| Crystal | Symmetry | Functional | Volume [Å³/atom] |
|---|---|---|---|
| In7GaTe3Se5 | P3m1 | rev-vdW-DF2 | 31.7 |
| NiAu5In2 | Pmm2 | DFT-PBEsol | 17.0 |